* Cd2OTe [I-42d], neutral O vacancy, 32-atom cell, from the pure elements: MACE-MPA-0 (machine-learned potential) defect formation enthalpy ΔHf 3.0 eV